IrRhY [Cmcm], spin polarization neglected
functional: r2SCAN
shear elastic modulus: 70 GPa
Young's modulus (Y): 188 GPa

YLaPS [I4$_1$md]
functional: r2SCAN
shear elastic modulus: 53 GPa
Young's modulus (Y): 133 GPa

Nb$_3$Si$_2$ [P4/mbm]
functional: r2SCAN
shear elastic modulus: 122 GPa
Young's modulus (Y): 305 GPa

Nb$_2$N$_3$ [Pnma]
functional: r2SCAN
shear elastic modulus: 146 GPa
Young's modulus (Y): 381 GPa